Computed values

formula  space group  method  E_f [eV/atom]
hexagonal lanthanum platinum tin hydride LaPtSnH2  No. 194  r²SCAN  -0.8
tetragonal Sc3Co2Cu intermetallic  No. 123  r²SCAN  -0.3